First-principles data

formula & space group & case & functional & remark & result \\
\hline
baddeleyite-type HfO$_{2}$ & - & Ti$_\text{Hf}$-O$_\text{i}$ complex, charge -1, spin 1/2, about C1 symmetry, nucleus: O with 3 Hf at 2.05 to 2.10 Å, 4.43 Å from the atom with the most spin & HSE06 & this charge is never the stable one & isotropic part of the ¹⁷O hyperfine tensor -5.16 MHz; ¹⁷O anisotropic hfi parameter (A∥ − a)/2 -3.06 MHz; site spin magnetisation (Voronoi-cell integration) 0.017 electrons; s-projected spin magnetization within the atom's PAW sphere 0.001 electrons; PAW-sphere p spin population of the atom 0.015 electrons \\
monoclinic ZrO$_{2}$ & No. 14 & point defect S$_\text{O}$, charge -1, spin 1/2, on the O site with 3 Zr at a mean 2.09 Å, about C1 symmetry, nucleus: O with 4 Zr at 2.15 to 2.28 Å, 3.82 Å from the atom with the most spin & r2SCAN on HSE06 geometries & in a test radical the isotropic part was over 25% off the all-electron value & isotropic part of the ¹⁷O hyperfine tensor -2.13 MHz; ¹⁷O anisotropic hfi parameter (A∥ − a)/2 -2.21 MHz \\
alpha-quartz SiO$_{2}$ & No. 154 & point defect Re$_\text{Si}$, charge 0, spin 1/2, about C2 symmetry, nucleus: O with 1 Si at 1.63 Å and 1 Re at 1.86 Å, 1.86 Å from the atom with the most spin, mean of 2 alike & PBEsol on HSE06 geometries & - & isotropic part of the ¹⁷O hyperfine tensor 3.22 MHz; ¹⁷O anisotropic hfi parameter (A∥ − a)/2 -8.75 MHz; ¹⁷O nuclear quadrupole coupling e²Qq/h -3.54 MHz; site spin magnetisation (Voronoi-cell integration) 0.058 electrons \\
Mg1 O1 & - & point defect Pt$_\text{Mg}$, charge -1, spin 1/2, about D4h symmetry, nucleus: O with 5 Mg at 1.99 to 2.13 Å and 1 Pt at 2.25 Å, 2.25 Å from the atom with the most spin, mean of 4 alike & HSE06 & - & isotropic part of the ¹⁷O hyperfine tensor -63.0 MHz; ¹⁷O anisotropic hfi parameter (A∥ − a)/2 -11.7 MHz; ¹⁷O nuclear quadrupole coupling e²Qq/h -2.43 MHz; nuclear quadrupole coupling asymmetry η 0.03; site spin magnetisation (Voronoi-cell integration) 0.070 electrons; s-projected spin magnetization within the atom's PAW sphere 0.007 electrons \\